Computed values

According to DFT-HSE06, S on Si's site with added H near the interface of SiO2 on Si0.75Ge0.25(001) strained to Si (3.9 Å into the Si0.75Ge0.25 from interface 1) (remark: one site in one model; this method missed its lab check) has an isotropic hyperfine coupling constant A_iso of the 73Ge nucleus with the most spin density, charge state 0 of -207.9 MHz.
According to DFT-HSE06, the O interstitial at the SiO2/Si0.5Ge0.5(001) interface (Si0.5Ge0.5 strained to Si) (1.7 Å into the Si0.5Ge0.5 from interface 1, bonded to 2 Si at charge 0, bonded to 3 Si at charge -2) (remark: one site in one model; its depth differs with its charge; this method missed its lab check) has an isotropic hyperfine coupling constant A_iso of the 73Ge nucleus with the most spin density, charge state -1 of -137.0 MHz.